DFT results

1. monoclinic ZrV<sub>2</sub>Te<sub>6</sub> (space group C2/m), sheet, 1 layer: r²SCAN+D3(BJ) formation energy per atom -0.51 eV per atom
2. titanium(III) oxide, (11-20) film, about 8 Å thick, with S for the outermost O: DFT-LDA calculated band gap 0.00 eV
3. rhombohedral LuTlPo<sub>2</sub> (space group R-3m): WC (remark: doubtful: it includes the strain energy of another functional's geometry) formation energy per atom -0.71 eV per atom
4. SrRhZn, (100) film, about 9 Å thick (on the ordered crystal's own axes): HSE12s calculated band gap 0.00 eV
5. argutite (germanium dioxide), Co replacing Ge, 1 in 16: HSE unit-cell edge length a 4.422 Å, unit-cell edge length c 2.854 Å, average bond length at the dopant site (6 nearest neighbors) 1.892 Å, volumetric strain based on volume per atom 0.334 %
6. tetragonal Mg<sub>5</sub>Sc<sub>4</sub> (space group I4/mmm), neutral Sc-on-Mg antisite (next to 8 Mg and 4 Sc), 27-atom cell: r²SCAN+rVV10 (remark: doubtful: the average over energy may be far from the value at the Fermi level itself, and can even change the other way) density of states N(E) averaged over approximately E<sub>F</sub> ± 0.4 eV 0.997 states/eV per atom
7. TiPtGe2 (space group Pmc21), (110) surface, 8.9 Å film: r²SCAN+rVV10 density of states N(E) averaged over approximately E<sub>F</sub> ± 0.2 eV 0.544 states/eV per atom
8. Hf2TaSe6 (space group R-3), sheet, 2 layers: vdW-DF-C09 density of states N(E) averaged over approximately E<sub>F</sub> ± 0.2 eV 0.431 states/eV per atom
9. rhombohedral BaSrZn<sub>2</sub> (space group R3m), neutral Ba-site vacancy, 28-atom cell: HSEsol density of states N(E) averaged over approximately E<sub>F</sub> ± 0.4 eV 0.769 states/eV per atom
10. tetragonal Sc<sub>2</sub>InAlC (space group P4/mmm), Cd replacing In, 1 in 6: HSE substitution energy E<sub>sub</sub> 0.60 eV
11. B19 WIr (space group Pmma), (001) facet, 4.8 Å film: LDA (VWN) (remark: doubtful: it includes the strain energy of another functional's geometry) surface energy σ 2.91 J/m2
12. trigonal Nb<sub>12</sub>Ga<sub>6</sub>B<sub>5</sub>C (space group P-31m): BEEF-vdW formation energy per atom -0.51 eV per atom
13. Cu2HgGeSe2Te2 (space group C2): r²SCAN+SOC density of states N(E) averaged over approximately E<sub>F</sub> ± 0.4 eV 0.097 states/eV per atom
14. rhombohedral KTiS<sub>2</sub> (space group R3m): r²SCAN+D3(BJ) atomic volume 20.1 Å^3/atom
15. L12 TiPt<sub>3</sub> (space group Pm-3m), (311) facet, 7.1 Å film: HSE (remark: doubtful: it includes the strain energy of another functional's geometry) surface energy σ 2.39 J/m2
16. Al2GaTe3 (space group C2/m): SCAN (remark: doubtful: it includes the strain energy of another functional's geometry) formation energy per atom -0.22 eV per atom